| Compound | Space group | Case | Method | Remark | Result | observed |
|---|---|---|---|---|---|---|
| Pt4Cu3Ge | I4/mmm | - | PBEsol, harmonic | - | lowest Γ-point optical phonon frequency (PBEsol, negative if imaginary) 78 cm^-1; GGA-PBEsol frequency of the top Gamma-point phonon excluding the LO shift 227 cm^-1; lowest phonon frequency at cell-doubling q-points (PBEsol, negative if imaginary) -23 cm^-1; PBEsol frequency of the most unstable phonon mode (negative, or 0 if no mode is unstable) -23 cm^-1; highest phonon frequency calculated with PBEsol 237 cm^-1 | - |
| B2 Mn1 Mo2 (310) surface | P4/mbm | - | r²SCAN | - | specific surface energy 3.20 J/m² | - |
| Ca2 O5 Y2 (110) surface | Cmce | - | r²SCAN | - | specific surface energy 1.22 J/m² | - |
| I4 Ta1 | C2/m | - | HSE06+D3 | - | formation enthalpy -0.49 eV atom⁻¹ | - |
| Ag1 In1 Te3 Zn1 | Cm | - | HSE | with a line 85% as strong at 159 cm⁻¹ | wavenumber of the most intense infrared band calculated with HSE06 170 cm^-1 | - |
| Cd3Te2S | Cc | temperature: 600, bands: hse06, carriers: electrons, doping: 19 | perturbation theory (r2SCAN) | - | AMSET input high-frequency relative permittivity 7.0 | - |
| BaYAgTe3 | Cmcm | - | AMSET without the carriers' screening of phonons (r2SCAN's bands fitted to HSE06's, with spin-orbit coupling) | - | relative contribution of polar optical phonons to electron scattering in the pure crystal at 900 K 99 %; AMSET n-type PF_best/PF_worst at 900 K and the optimal doping for the best axis 9.0; peak n-type thermoelectric power factor S²σ at 900 K along the most favorable axis, from AMSET 13.0 μW/(cm K²); electrical conductivity at an electron concentration of 10¹⁹ cm⁻³ and 900 K (AMSET) 14 S/cm; AMSET carrier mobility at an n-type doping level of 10¹⁹ cm⁻³ and T = 900 K 8 cm²/(V s) | - |
| Si1 Te1 (110) surface | Pnma | - | r2SCAN+rVV10 | - | specific surface energy 0.20 J/m² | - |
| CsYHgSe3 | Cmcm | - | Slack's formula on r2SCAN's elastic constants | - | Slack-model lattice thermal conductivity κ_L at 300 K 1.6 W/mK | - |
| Ga1 Li1 Mg3 | Cmcm | - | r²SCAN | - | formation enthalpy -0.15 eV atom⁻¹ | - |
| B2 Fe1 | Pnma | - | GGA-PBEsol | - | elastic shear modulus 249 GPa; E 598 GPa | - |
| CaAg2Ge2 | I4/mmm | (101) surface | GGA-PBEsol | - | work function φ 3.10 eV | - |
| Cu2CdSiS4 | I-42m | - | HSE | - | calculated direct band gap 2.37 eV | Cu2CdSiS4 (orthorhombic, Pmn21): band gap 2.45 eV |
| B4 Ta3 Ti1 | Cm | - | r²SCAN | - | bulk modulus B 280 GPa | - |
| Co1 In1 | P4/nmm | gap: HSE06 | PBEsol, with independent particles | - | thickness for OD 3 at 193 nm 65 nm; film n at 193 nm 0.53; film k at 193 nm 1.81 | - |
| BeZnSi2P4 | I-4 | - | r2SCANh | - | static dielectric constant κ 10.1 | - |
| Cl2 Nb1 Se2 | P-1 | - | AMSET without the carriers' screening of phonons (r2SCAN's bands fitted to HSE06's, with spin-orbit coupling) | - | POP share of the total hole scattering rate at 600 K (pure crystal) 91 %; ratio of the maximum p-type power factor along the best axis to the worst-axis power factor at the same carrier concentration (AMSET, 600 K) 9.9; (S²σ)_max for hole doping along the highest-PF axis (AMSET, T = 600 K) 6.2 μW/(cm K²); AMSET-predicted p-type electrical conductivity at a carrier density of 10¹⁹ cm⁻³ and T = 600 K 3 S/cm; AMSET carrier mobility at a p-type doping level of 10¹⁹ cm⁻³ and T = 600 K 2 cm²/(V s) | - |
| ordered AgIn0.5Al0.5Se2 | I-4 | - | HSE | - | calculated direct band gap 1.60 eV; ρ_calc 5.28 g/cm3; energy relative to the most stable decomposition products 1 meV per atom | - |
| Se5 Sn6 | C2/m | - | r2SCAN+rVV10 | - | ρ_calc 6.25 g/cm3; energy relative to the most stable decomposition products 141 meV per atom; cohesive energy 3.41 eV atom⁻¹; density of states at the Fermi level 0.30 per eV per atom | - |
| B1 Hf1 Rh3 | Pm-3m | - | r²SCAN | - | formation enthalpy -0.82 eV atom⁻¹ | - |
| C1 Cs3 F1 O3 | R-3c | - | DD-r2SCANH with spin-orbit coupling | - | calculated energy gap 7.55 eV | - |
| Cu1 In1 Si1 Te4 | I-4 | - | HISS | - | HISS-predicted energy gap 1.77 eV; calculated smallest vertical gap relative to the band gap E_g, both from HISS 0.35 eV | - |
| rock-salt PbPo | - | - | HSE | - | calculated energy gap 0.68 eV | - |
| Heusler Co2TiSi | - | - | r²SCAN | - | elastic shear modulus 117 GPa; E 298 GPa | - |
| Sc4GeTe4 | C2/m | - | r2SCAN+U | - | bulk modulus B 48 GPa | - |
| Cs1 Na1 S1 | P4/nmm | - | r2SCAN+rVV10 | - | formation enthalpy -1.32 eV atom⁻¹ | - |
| chalcopyrite CdSiAs2 | I-42d | - | G0W0 from r2SCAN (with r2SCAN's spin-orbit coupling added) | - | calculated direct bandgap E_g,dir (G0W0 with SOC) 1.45 eV; calculated energy difference between the lowest direct and fundamental quasiparticle gaps (G₀W₀ including spin–orbit coupling) 0.00 eV | - |
| ThCoGe2 | Cmcm | - | r²SCAN | - | formation enthalpy -0.64 eV atom⁻¹ | - |
| La6N5 | C2/m | - | r²SCAN | - | ρ_calc 6.70 g/cm3; energy relative to the most stable decomposition products -1 meV per atom; cohesive energy 5.73 eV atom⁻¹; density of states at the Fermi level 0.31 per eV per atom | - |
| BiTe | P-3m1 | - | r2SCAN+rVV10, with independent particles | - | film k at 193 nm 1.09; film n at 193 nm 1.28 | - |
| B1 Cu2 Ga1 S4 | I-4 | carriers: electrons | HSE | - | m_e* (HSE06, lightest direction) 0.40 m₀; largest principal electron effective mass (HSE06) 0.82 m₀; assured electron density-of-states effective mass (HSE06) 0.75 m₀; HSE06 Fermi surface complexity factor for electrons 2; assured electron complexity factor (HSE06) 1.9; HSE06 minimum direct CB1–CB2 splitting near the CBM 0.03 eV | - |
| chalcopyrite MgSnAs2 | I-42d | - | Boltzmann equation in r2SCAN | - | coherence fraction κ_C/(κ_P + κ_C) at 300 K from r2SCAN BTE calculations 1.00 %; anisotropy factor κ_lat(max)/κ_lat(min) at T = 300 K from the BTE with the r2SCAN meta-GGA 1.06; lowest directional κ_L at 300 K (r2SCAN, phonon BTE) 13.71 W/mK; r2SCAN BTE mode-averaged phonon linewidth normalized by frequency at 300 K 0.70 %; r2SCAN direction-averaged lattice thermal conductivity κ_L at 300 K 14.0 W/mK | - |